Calculated properties

Q: What does DFT (PBEsol) give for Mg3ZnIn2 [P4/mmm]?
A: The lowest q = 0 optical phonon frequency ν_opt (minus sign if imaginary) is 38.32 cm⁻¹.

Q: What does PET-OMAD-S (machine-learned potential) give for ordered Zr0.8Ti0.2Zn [P4/mmm]?
A: The lowest q = 0 optical phonon frequency ν_opt (minus sign if imaginary) is 62.68 cm⁻¹.

Task: estimate the PET-OMat-S (machine-learned potential) result for Co5Ni6Pd [Cmmm].
Answer: lowest q = 0 optical phonon frequency ν_opt (minus sign if imaginary) 130.4 cm⁻¹

Q: What does PET-OMat-S (machine-learned potential) give for La6S2SbTe3 [C2/m]?
A: The lowest q = 0 optical phonon frequency ν_opt (minus sign if imaginary) is 59.37 cm⁻¹.

Q: What does SevenNet-0 (machine-learned potential) give for V7Rh [I4/mmm]?
A: The lowest q = 0 optical phonon frequency ν_opt (minus sign if imaginary) is 81.73 cm⁻¹.

Q: What does MACE-MPA-0+D3(BJ) (machine-learned potential) give for Ga4Se3S [C2/m]?
A: The lowest q = 0 optical phonon frequency ν_opt (minus sign if imaginary) is 22.69 cm⁻¹.